DFT results

| formula | space group | functional | remark | total magnetic moment per atom [Bohr magnetons per atom] |
|---|---|---|---|---|
| Cr$_{5}$Al | Cmmm | BLYP | doubtful | 0.4 |